Calculated properties

Compound & Space group & Functional & Energy of formation [eV/atom] \\
\hline
SrCa2Al2N4 & Pnna & r2SCAN meta-GGA & -1.28 \\
monoclinic MgTi$_{2}$O$_{10}$P$_{2}$ & #14 & r2SCAN+rVV10 & -2.98 \\
monoclinic InMo$_{6}$Ta$_{6}$Mg$_{4}$GeC$_{9}$ & #8 & r2SCAN meta-GGA & -0.35 \\
LaY4Pd14 & P-1 & r2SCAN meta-GGA & -0.84 \\
orthorhombic YTeBr & #62 & r2SCAN+rVV10 & -1.83 \\
tetragonal RuTh$_{3}$BaS$_{3}$ & #123 & r2SCAN+rVV10 & -1.64 \\
orthorhombic IrNiSi$_{2}$ & #31 & r2SCAN meta-GGA & -0.64 \\
tetragonal SnZrRh$_{2}$ & #139 & r2SCAN meta-GGA & -0.84 \\
tetragonal Zn$_{3}$K$_{2}$H$_{8}$ & #100 & r2SCAN meta-GGA & -0.15 \\
TiGeO4 & Cmmm & r2SCAN meta-GGA & -2.52 \\
cubic Mn$_{6}$Bi$_{4}$O$_{19}$ & #197 & SCAN & -1.66 \\
cubic Al$_{4}$Cu$_{3}$YO$_{12}$ & #204 & B3LYP & -2.35 \\
tetragonal Hg$_{4}$Mg$_{11}$SiTe$_{16}$ & #121 & HSEsol & -0.71 \\
orthorhombic Nb$_{4}$Ti$_{2}$Sr$_{2}$Ba$_{2}$O$_{13}$ & #42 & r2SCAN meta-GGA & -3.00 \\
Mg2TaN3 & Cmcm & r2SCAN meta-GGA & -1.30 \\
rhombohedral Ni$_{3}$Co$_{2}$U & #160 & r2SCAN meta-GGA & -0.12 \\
monoclinic Zr$_{19}$Te$_{20}$ & #6 & r2SCAN meta-GGA & -1.01 \\
tetragonal Ru$_{3}$Pr$_{2}$Ge$_{5}$ & #128 & r2SCAN meta-GGA & -0.67 \\
thiospinel Sc$_{2}$FeS$_{4}$ & - & r2SCAN meta-GGA & -1.70 \\
monoclinic AgLa$_{2}$CsSe$_{4}$ & #12 & r2SCAN+rVV10 & -1.78 \\
Tb3BiO7 & Cmcm & HSE06 hybrid DFT & -2.80 \\
tetragonal Be$_{3}$Ge$_{2}$SiAs$_{6}$ & #122 & r2SCAN+rVV10 & -0.26 \\
monoclinic In$_{3}$CdGeN$_{5}$ & #4 & r2SCAN meta-GGA & -0.08 \\
tetragonal In$_{2}$TeS$_{4}$ & #87 & r2SCAN+rVV10 & -0.50 \\